Simulation summary

HSE06 on r2SCAN geometries gives an O atom (neighbours Ga at 1.81 Å (which has 4 O), Ga at 1.89 Å (4 O), In at 2.19 Å (6 O); 2.63 Å from the defect) at an O vacancy (charge +1; the missing O was bonded to 2 Ga and 1 Zn; nearest metals Ga at 1.8 Å, Ga at 1.8 Å, Zn at 2.2 Å, Ga at 3.2 Å and In at 3.4 Å) in amorphous InGaZnO4 of low density (5.24 g/cm³) (remark: not checked against measurements; a learned potential made the glass; this form is never the stable one in HSE06) an isotropic ¹⁷O hyperfine coupling of -49.6 MHz, a principal ¹⁷O hyperfine value (smallest in size) of -39.6 MHz, a principal ¹⁷O hyperfine value (middle in size) of -39.8 MHz and a principal ¹⁷O hyperfine value (largest in size) of -69.4 MHz.
LAK on r2SCAN geometries predicts that an O atom (neighbours In at 2.06 Å (which has 5 O), In at 2.11 Å (4 O), In at 2.13 Å (5 O); 3.67 Å from the defect) at an O vacancy (charge +1; the missing O was bonded to 3 In; nearest metals In at 1.9 Å, In at 2.1 Å, In at 2.7 Å, Zn at 3.2 Å and In at 3.6 Å) in In-Ga-Zn oxide (amorphous, 3:1:1 metal atomic ratio) (remark: not checked against measurements; a learned potential made the glass; this form is never the stable one in HSE06) has an isotropic ¹⁷O hyperfine coupling of -23.6 MHz, a principal ¹⁷O hyperfine value (smallest in size) of -14.8 MHz, a principal ¹⁷O hyperfine value (middle in size) of -14.8 MHz and a principal ¹⁷O hyperfine value (largest in size) of -41.1 MHz.
r²SCAN gives an O atom (neighbours Ga at 1.88 Å (which has 4 O), Ga at 2.08 Å (5 O), In at 2.22 Å (5 O), In at 2.35 Å (6 O); 2.41 Å from the defect) at an O vacancy (charge +1; the missing O was bonded to 1 In and 2 Ga; nearest metals Ga at 1.5 Å, Ga at 1.9 Å, In at 2.4 Å, Ga at 3.5 Å and Ga at 3.5 Å) in amorphous oxide of In and Ga in the atomic ratio 1:2 (remark: not checked against measurements; a learned potential made the glass; this form is never the stable one in HSE06) an isotropic ¹⁷O hyperfine coupling of -40.7 MHz, a principal ¹⁷O hyperfine value (smallest in size) of -28.0 MHz, a principal ¹⁷O hyperfine value (middle in size) of -28.3 MHz and a principal ¹⁷O hyperfine value (largest in size) of -65.8 MHz.
HSE06 on r2SCAN geometries gives an O atom (neighbours In at 2.00 Å (which has 5 O), In at 2.04 Å (5 O), In at 2.09 Å (6 O); 2.96 Å from the defect) at an O vacancy (charge +1; the missing O was bonded to 3 In and 1 Zn; nearest metals Zn at 1.8 Å, In at 2.2 Å, In at 2.3 Å, In at 2.5 Å and In at 3.6 Å) in In-Ga-Zn oxide (amorphous, 5:1:3 metal atomic ratio) (remark: not checked against measurements; a learned potential made the glass; it may ionize in a larger cell; this form is never the stable one in HSE06) an isotropic ¹⁷O hyperfine coupling of -39.9 MHz, a principal ¹⁷O hyperfine value (smallest in size) of -31.3 MHz, a principal ¹⁷O hyperfine value (middle in size) of -31.4 MHz and a principal ¹⁷O hyperfine value (largest in size) of -57.0 MHz.
r²SCAN gives an O atom (neighbours Ga at 1.79 Å (which has 3 O), In at 2.08 Å (6 O), In at 2.15 Å (5 O); 2.95 Å from the defect) at an O vacancy (charge +1; the missing O was bonded to 1 In and 2 Ga; nearest metals In at 1.5 Å, Ga at 1.8 Å, Ga at 3.5 Å, Ga at 3.5 Å and In at 3.5 Å) in amorphous oxide of In and Ga in the atomic ratio 1:1 (remark: not checked against measurements; a learned potential made the glass; this form is never the stable one in HSE06) an isotropic ¹⁷O hyperfine coupling of -20.6 MHz, a principal ¹⁷O hyperfine value (smallest in size) of -8.7 MHz, a principal ¹⁷O hyperfine value (middle in size) of -9.1 MHz and a principal ¹⁷O hyperfine value (largest in size) of -44.1 MHz.
LAK on r2SCAN geometries gives an O atom (neighbours Ga at 1.86 Å (which has 3 O), Ga at 1.91 Å (4 O), In at 2.11 Å (5 O); 2.32 Å from the defect) at an O vacancy (charge +1; the missing O was bonded to 1 In, 1 Ga and 1 Zn; nearest metals Ga at 1.7 Å, Zn at 2.0 Å, In at 2.5 Å, Ga at 3.1 Å and In at 3.5 Å) in In-Ga-Zn oxide (amorphous, 1:3:2 metal atomic ratio) (remark: not checked against measurements; a learned potential made the glass; this form is never the stable one in HSE06) an isotropic ¹⁷O hyperfine coupling of -68.6 MHz, a principal ¹⁷O hyperfine value (smallest in size) of -59.2 MHz, a principal ¹⁷O hyperfine value (middle in size) of -59.7 MHz and a principal ¹⁷O hyperfine value (largest in size) of -86.9 MHz.
r²SCAN gives an O atom (neighbours Ga at 1.85 Å (which has 4 O), Ga at 1.88 Å (3 O), Zn at 1.98 Å (4 O); 2.8 Å from the defect) at an O vacancy (charge +1; the missing O was bonded to 3 Ga; nearest metals Ga at 1.6 Å, Ga at 1.9 Å, Ga at 2.1 Å, Zn at 3.2 Å and Ga at 3.2 Å) in amorphous oxide of Ga and Zn in the atomic ratio 2:1 (remark: not checked against measurements; a learned potential made the glass; this form is never the stable one in HSE06) an isotropic ¹⁷O hyperfine coupling of -60.4 MHz, a principal ¹⁷O hyperfine value (smallest in size) of -45.7 MHz, a principal ¹⁷O hyperfine value (middle in size) of -46.0 MHz and a principal ¹⁷O hyperfine value (largest in size) of -89.4 MHz.
r²SCAN gives an O atom (neighbours Ga at 1.78 Å (which has 3 O), Ga at 1.92 Å (5 O), Ga at 1.94 Å (5 O); 3.02 Å from the defect) at an O vacancy holding one H (charge 0; as H on metal; the missing O was bonded to 3 Ga; nearest metals Ga at 1.1 Å, Ga at 1.8 Å, Ga at 3.0 Å, Ga at 3.5 Å and Ga at 3.7 Å) in Ga2O3 (amorphous) (remark: not checked against measurements; a learned potential made the glass; this form is never the stable one in HSE06) an isotropic ¹⁷O hyperfine coupling of -46.1 MHz, a principal ¹⁷O hyperfine value (smallest in size) of -31.6 MHz, a principal ¹⁷O hyperfine value (middle in size) of -32.0 MHz and a principal ¹⁷O hyperfine value (largest in size) of -74.7 MHz.
r²SCAN gives an O atom (neighbours Zn at 1.99 Å (which has 5 O), In at 2.07 Å (5 O), In at 2.10 Å (6 O); 3.23 Å from the defect) at an O vacancy (charge +1; the missing O was bonded to 1 In and 2 Ga; nearest metals Ga at 1.7 Å, In at 2.0 Å, Ga at 2.4 Å, Zn at 2.7 Å and Ga at 3.6 Å) in In-Ga-Zn oxide (amorphous, 1:2:1 metal atomic ratio) (remark: not checked against measurements; a learned potential made the glass; this form is never the stable one in HSE06) an isotropic ¹⁷O hyperfine coupling of -26.1 MHz, a principal ¹⁷O hyperfine value (smallest in size) of -17.3 MHz, a principal ¹⁷O hyperfine value (middle in size) of -17.6 MHz and a principal ¹⁷O hyperfine value (largest in size) of -43.5 MHz.
HSE06 on r2SCAN geometries predicts that an O atom (neighbours Ga at 1.85 Å (which has 4 O), Ga at 1.85 Å (3 O), In at 2.19 Å (4 O); 2.29 Å from the defect) at an O vacancy holding one H (charge 0; as H on metal; the missing O was bonded to 2 In, 1 Ga and 1 Zn; nearest metals In at 1.9 Å, Zn at 2.0 Å, Ga at 2.6 Å, In at 2.6 Å and Zn at 3.0 Å) in In-Ga-Zn oxide (amorphous, 1:3:6 metal atomic ratio) (remark: not checked against measurements; a learned potential made the glass; this form is never the stable one in HSE06) has an isotropic ¹⁷O hyperfine coupling of -42.5 MHz, a principal ¹⁷O hyperfine value (smallest in size) of -33.1 MHz, a principal ¹⁷O hyperfine value (middle in size) of -33.7 MHz and a principal ¹⁷O hyperfine value (largest in size) of -60.7 MHz.